Calculated properties

Within transition-state theory on ωB97M-V//r²SCAN+rVV10 with a CCSD(T) cluster correction, the reaction Si3H8(g) + H* → SiH3* + Si2H6(g) (exchange with a surface group; the molecule's Si atom gives one of its own H atoms to the leaving group, and takes the surface's) at a surface Si atom on Si(001)-(2×1)-H surface with the in-plane lattice strained +1.5% from its unstrained value (2.44 nm² simulation cell) (remark: not checked against measurements) is found to have a lg(r/s⁻¹) per free surface site, gas → TS, 1 Torr, 400 °C of -10.1, a lg(r/s⁻¹) per free surface site, gas → TS, 1 Torr, 600 °C of -7.3, a lg(r/s⁻¹) per free surface site, gas → TS, 1 Torr, 800 °C of -5.6, a lg(r/s⁻¹) per free surface site, gas → TS, 1 Torr, 1000 °C of -4.3, a log10 k (s⁻¹) for barrier crossing from the adsorbed state, 400 °C of -2.3 and a log10 k (s⁻¹) for barrier crossing from the adsorbed state, 600 °C of 1.2.